With SCAN, we obtain for the neutral N vacancy (next to 6 Hf) in Hf3MgN4 (Pm-3m) (32-atom cell, from the pure elements) (remark: doubtful: it includes the strain energy of another functional's geometry) a defect formation energy of 4.12 eV.

With HISS, we obtain for a substitutional Fe impurity at the Mn site in Ir7Mn4Ge6 (Im-3m) (1 in 8) (remark: not the ground state) an electronic DOS in a window of about ±0.4 eV centered on the Fermi energy of 0.208 states/eV per atom, a spin polarization ratio near the Fermi energy of 60.26 %, a total spin magnetic moment of the cell of 39.01 μB and a max. atomic spin moment m_s of 4.538 μB.

With r2SCAN+SOC, we obtain for IrScY (P-62m) a calculated band gap of 0.00 eV.

With GGA-PBEsol, we obtain for LiBS2 (I-42d) an elastic-constant Debye temperature T_D of 543.6 K.

Calculations on a substitutional As impurity at the Si site in Zr3SiC (Cmcm) (16.7% As) with HSE yield an electronic DOS in a window of about ±0.4 eV centered on the Fermi energy of 0.423 states/eV per atom.

With v2-sregTM, we obtain for a (010) slab of AgIrMoW (Pmm2) (11.2 Å film) a work function Φ of 5.01 eV.

Calculations on Fe3Al2Si (P63/mmc) with HISS yield an electronic DOS in a window of about ±0.4 eV centered on the Fermi energy of 0.282 states/eV per atom, a spin polarization ratio near the Fermi energy of -19.34 % and a max. atomic spin moment m_s of 2.518 μB.

With GGA-PBEsol, we obtain for a neutral C vacancy (next to 3 Ta and 2 W) in Ta3W5C3N5 (Pm) (32-atom cell, from the pure elements) a defect formation energy of 0.87 eV.

With TASK, we obtain for the neutral Ta vacancy (next to 12 Fe, 3 Ga and 1 Nb) in GaFe8NbTa2 (P3m1) (36-atom cell) (remark: doubtful: the result may have an error that comes from the set-up or the analysis) a total spin magnetic moment of the cell of 19.17 μB.

With r2SCAN+D3(BJ), we obtain for a substitutional Te impurity at the P site in MgP2H10O10 (P-1) (1 in 4) a calculated maximum bandgap in the neighbourhood of the Fermi energy of 2.334 eV and a calculated occupied-unoccupied gap of 1.635 eV.

With HSE, we obtain for the (11-20) surface of CoNi2Zn (R-3m) (3.8 Å film) a calculated band gap of 0.00 eV.

Calculations on Ni6CoCu2In6 (R-3) with r²SCAN yield an electronic DOS in a window of about ±0.4 eV centered on the Fermi energy of 0.591 states/eV per atom, a spin polarization ratio near the Fermi energy of -12.10 %, a max. atomic spin moment m_s of 2.040 μB and an energy relative to the composition-weighted average of Ni2CuIn2 and Ni2CoIn2 in their P-3m1 forms of -0.903 meV atom⁻¹.

Calculations on HfNb2C3 (P-3m1) with GGA-PBEsol yield a formation energy from the elements of -0.77 eV atom⁻¹.

With r²SCAN, we obtain for a substitutional Zn impurity at the Cu site in Al2CuNb (P4/mmm) (1 in 8) a substitution energy E_sub of -0.06 eV.

With HSE, we obtain for a neutral native Cd interstitial in Cd3B2O6 (P-1) (44-atom cell) a calculated maximum bandgap in the neighbourhood of the Fermi energy of 1.955 eV and a calculated occupied-unoccupied gap of 1.955 eV.

With r²SCAN, we obtain for the neutral Rb vacancy in Rb2Se5 (C2/m) (28-atom cell, Se-rich) a defect formation energy of 0.65 eV.

Calculations on the neutral Cl vacancy (site 2 of 2) in NbCs2OCl5 (I4mm) (36-atom cell) with r²SCAN (remark: doubtful) yield a total spin magnetic moment of the cell of 1 μB and a max. atomic spin moment m_s of 0.266 μB.

Calculations on Sn4InCu2Au (P-3m1) with r²SCAN yield a unit cell dimension a of 4.348 angstrom, a cell length c of 10.77 angstrom, a calculated density of 8.605 g/cm3, an average nearest-neighbor distance of 2.708 angstrom and a shortest nearest-neighbor distance of 2.657 angstrom.

With DFT-LDA, we obtain for Cd2Ge2As3P (C2) an energy relative to the composition-weighted average of CdGeP2 and CdGeAs2 in their I-42d forms of 2.465 meV atom⁻¹.

With GGA-PBEsol, we obtain for a (100) slab of WLiNa3O5 (P-1) (10.4 Å film) an E_surf of 0.88 J/m^2.

Calculations on Ir4In2CaGe4 (I-42m) with r²SCAN yield an average volume per atom of 19.0 Å3/atom.

Calculations on the (010) surface of HfW2RuO8 (Cmm2) (3.4 Å film) with r²SCAN yield a valence band maximum below the vacuum level of 6.66 eV.

With DFT-LDA, we obtain for the (010) surface of Cr2B (Fddd) (7.3 Å film) an electronic DOS in a window of about ±0.2 eV centered on the Fermi energy of 1.138 states/eV per atom.

With HLE17, we obtain for a (100) slab of AlB2PAs2 (Imm2) (5.3 Å film) a calculated lowest direct bandgap of 0.435 eV.

With rev-vdW-DF2, we obtain for Bi3SbS2Se2Te2 (Pm) a calculated band gap of 0.19 eV.

Calculations on a (11-20) slab of ZnPtBa (P63/mmc) (8.8 Å film) with optPBE-vdW (remark: doubtful: it includes the strain energy of another functional's geometry) yield an E_surf of 0.74 J/m^2.

With r²SCAN, we obtain for a (100) slab of AgCs3F4 (Immm) (6.0 Å film) an E_surf of 0.39 J/m^2.

Calculations on Ge2BiSbSe5 (Cm) with PET-MAD-S 1.6 (machine-learned potential) (remark: doubtful: the cell and its end members may not have kept one structure) yield an energy relative to the composition-weighted average of Ge2Bi2Se5 and Ge2Sb2Se5 in their Cm forms of -0.946 meV atom⁻¹.

Calculations on a substitutional Ru impurity at the Ir site in IrN2 (P21/c) (1 in 12) with HSE yield a calculated maximum bandgap in the neighbourhood of the Fermi energy of 0.906 eV and a calculated occupied-unoccupied gap of 0.000 eV.

With HSE, we obtain for Ba6Pt2Au (P-31m) an electronic DOS in a window of about ±0.4 eV centered on the Fermi energy of 0.588 states/eV per atom.

Calculations on a (100) slab of NbTi4N4 (I4/m) (10.0 Å film) with GGA-PBEsol yield a work function Φ of 3.00 eV.

Calculations on the (110) surface of rutile VO2 (P42/mnm) (6.4 Å film) with vdW-DF2 (remark: doubtful: it includes the strain energy of another functional's geometry) yield an E_surf of 0.35 J/m^2.